{"formula": "Y2Ru2Si2C", "sg": "C2/m", "xc": "DFT (r2SCAN)", "elastic constant (C44) [GPa]": 75.0, "elastic constant (C55) [GPa]": 81.8, "elastic constant (C66) [GPa]": 103, "elastic constant (C15) [GPa]": -20.2, "elastic constant (C25) [GPa]": 2.6, "elastic constant (C35) [GPa]": 25.2}
{"formula": "La2InBi5", "sg": "Cmmm", "xc": "r²SCAN+rVV10", "elastic constant (C44) [GPa]": 16.4, "elastic constant (C55) [GPa]": 24.1, "elastic constant (C66) [GPa]": 24.1}